Computed values

* gas-phase ion-pair formation e⁻ + GaMe3(AsH3) → GaMe2(AsH3)⁺ + CH3⁻ + e⁻: CCSD(T)//ωB97X-D3(BJ) (remark: not checked against measurements) thermochemical threshold energy at 0 K 8.50 eV
* gas-phase dissociative ionization e⁻ + In(tBu)3 → In(tBu)2 + tBu⁺ + 2 e⁻: B2GP-PLYP-D3(BJ)//ωB97X-D3(BJ) (remark: not checked against measurements) thermochemical threshold energy at 0 K 8.80 eV
* gas-phase electron-impact dissociative ionization e + ClCN → CCl⁺ + N + 2e, parent molecule: cyanogen chloride: B2GP-PLYP-D3(BJ)//ωB97X-D3(BJ) (remark: this method's mean absolute error is over its lab check's limit) thermochemical threshold energy at 0 K 16.80 eV
* the gas-phase dissociative ionization e⁻ + SiN → Si + N⁺ + 2 e⁻, parent molecule: silicon mononitride: ωB97M-V//ωB97X-D3(BJ) (remark: not checked against measurements) thermochemical threshold energy at 0 K 19.11 eV
* formation of the SiH₂F⁺/F⁻ ion pair in electron collisions with free SiH₂F₂ molecules: PBE0-D3(BJ)//ωB97X-D3(BJ) (remark: not checked against measurements) thermochemical threshold energy at 0 K 11.52 eV
* the gas-phase dissociative ionization e⁻ + ZrH3(SH) → ZrH3 + SH⁺ + 2 e⁻: PBE0-D3(BJ)//ωB97X-D3(BJ) (remark: not checked against measurements) thermochemical threshold energy at 0 K 14.34 eV
* CBr₂ + I⁻ channel of DEA to gaseous CBr₂I: B2GP-PLYP-D3(BJ)//ωB97X-D3(BJ) (remark: not checked against measurements) thermochemical threshold energy at 0 K -1.10 eV
* gas-phase dissociative electron attachment e⁻ + WO(NMe2) → WO + NMe2⁻: CCSD(T)//ωB97X-D3(BJ) (remark: not checked against measurements; a ground state's spin is unsure) thermochemical threshold energy at 0 K 2.93 eV
* gas-phase dissociative electron attachment e⁻ + MeSH → CH2SH⁻ + H, parent molecule: methanethiol: r2SCAN-D4//ωB97X-D3(BJ) (remark: not checked against measurements) thermochemical threshold energy at 0 K 3.39 eV
* appearance of H⁺ from gaseous GeH₃ under electron impact (co-products: GeH₂ + 2 e⁻): CCSD(T)//ωB97X-D3(BJ) (remark: not checked against measurements) thermochemical threshold energy at 0 K 16.04 eV
* dipolar dissociation (DD) channel e⁻ + PH₂(NCO) → [NCO]⁻ + [PH₂]⁺ + e⁻ (gas phase): ωB97M-V//ωB97X-D3(BJ) (remark: not checked against measurements) thermochemical threshold energy at 0 K 9.79 eV
* appearance of Br⁺ from gaseous ZrCl₂Br under electron impact (co-products: ZrCl₂ + 2 e⁻): ωB97M-V//ωB97X-D3(BJ) (remark: not checked against measurements) thermochemical threshold energy at 0 K 16.23 eV
* gas-phase ion-pair formation e⁻ + MoCl(NMe2) → MoCl⁺ + NMe2⁻ + e⁻: PBE0-D3(BJ)//ωB97X-D3(BJ) (remark: not checked against measurements) thermochemical threshold energy at 0 K 10.66 eV
* gas-phase ion-pair formation e⁻ + 1,4-C6H4F2 → C6H3F2⁺ (SMILES Fc1[c]cc(F)cc1) + H⁻ + e⁻, parent molecule: 1,4-difluorobenzene: PBE0-D3(BJ)//ωB97X-D3(BJ) (remark: not checked against measurements) thermochemical threshold energy at 0 K 13.25 eV
* formation of the PdO⁺/F⁻ ion pair in electron collisions with free PdOF molecules: r2SCAN-D4//ωB97X-D3(BJ) (remark: not checked against measurements) thermochemical threshold energy at 0 K 9.70 eV
* appearance of H⁺ from gaseous ZrHCl₃ under electron impact (co-products: ZrCl₃ + 2 e⁻): CCSD(T)//ωB97X-D3(BJ) (remark: not checked against measurements) thermochemical threshold energy at 0 K 16.53 eV
* gas-phase ion-pair formation e⁻ + MoCp(NH2)2 → MoCp(NH2)⁺ + NH2⁻ + e⁻: PBE0-D3(BJ)//ωB97X-D3(BJ) (remark: not checked against measurements; a ground state's spin is unsure) thermochemical threshold energy at 0 K 8.50 eV
* formation of the SiI⁺/F⁻ ion pair in electron collisions with free SiFI molecules: r2SCAN-D4//ωB97X-D3(BJ) (remark: not checked against measurements) thermochemical threshold energy at 0 K 10.11 eV
* SiF + Cl⁻ channel of DEA to gaseous SiFCl: r2SCAN-D4//ωB97X-D3(BJ) (remark: not checked against measurements) thermochemical threshold energy at 0 K 1.08 eV
* gas-phase dissociative electron attachment e⁻ + EtCHO → CH2CHO⁻ + CH3, parent molecule: propanal: CCSD(T)//ωB97X-D3(BJ) (remark: not checked against measurements) thermochemical threshold energy at 0 K 1.73 eV
* the gas-phase dissociative electron attachment e⁻ + Ru(allyl)Br → Ru(allyl) + Br⁻: r2SCAN-D4//ωB97X-D3(BJ) (remark: not checked against measurements) thermochemical threshold energy at 0 K 0.52 eV
* gas-phase SH⁺ formation via e⁻ + Hf(SH)₃ → Hf(SH)₂ + SH⁺ + 2e⁻: CCSD(T)//ωB97X-D3(BJ) (remark: not checked against measurements) thermochemical threshold energy at 0 K 14.12 eV
* gas-phase DEA reaction GeF₂ + e⁻ → GeF⁻ + F: ωB97M-V//ωB97X-D3(BJ) (remark: not checked against measurements) thermochemical threshold energy at 0 K 4.73 eV
* the gas-phase dissociative electron attachment e⁻ + CuCp(NCMe) → Cu(NCMe)⁻ (as loosely held pieces) + Cp, NCMe: acetonitrile: r2SCAN-D4//ωB97X-D3(BJ) (remark: not checked against measurements) thermochemical threshold energy at 0 K 2.41 eV